Calculated properties

DD-r²SCANH with spin-orbit coupling predicts that Si3O4Br2Cl2 [I4_1] has a calculated band gap of 9.2 eV. r2SCAN meta-GGA predicts that K2CdSn4 [I-42m] has a calculated band gap of 0.9 eV. HSE06 hybrid DFT predicts that CaMgMnN2 [P2_1/m] has a calculated band gap of 2.1 eV. HSE06 hybrid DFT predicts that RbAlSiS4 [I-4] has a calculated band gap of 4.7 eV. r2SCAN meta-GGA gives G-phase Nb6Fe16Si7 a calculated band gap of 0.0 eV. r²SCAN+U predicts that CaFe2F6 [C2/m] has a calculated band gap of 3.0 eV. HSE06 hybrid DFT gives PdTeCl [C2/m] a calculated band gap of 1.5 eV. r²SCAN+U gives Mg2NiF6 [P-31m] a calculated band gap of 5.4 eV. r2SCAN meta-GGA predicts that Li3Zn2SbO6 [C2/m] has a calculated band gap of 3.4 eV. HSE06 hybrid DFT predicts that gudmundite (FeSbS) has a calculated band gap of 1.4 eV. HSE06 hybrid DFT gives SrMgSe2 [R-3m] a calculated band gap of 3.2 eV. r²SCAN+rVV10 predicts that Cs2PdF4 [I4/mmm] has a calculated band gap of 2.6 eV. HSE06 hybrid DFT gives Li2ZnGeS4 [Pc] a calculated band gap of 3.9 eV. Experiment gives Li2ZnGeS4 (Pc) a band gap of 3.49 eV (β, monoclinic). DD-RSH-CAM with spin-orbit coupling gives defect chalcopyrite HgAl2S4 a calculated band gap of 3.8 eV. DD-r²SCANH with spin-orbit coupling predicts that KAlSe2 [I4/mcm] has a calculated band gap of 4.8 eV. HSE06 hybrid DFT gives NaAlS2 [C2/c] a calculated band gap of 4.4 eV.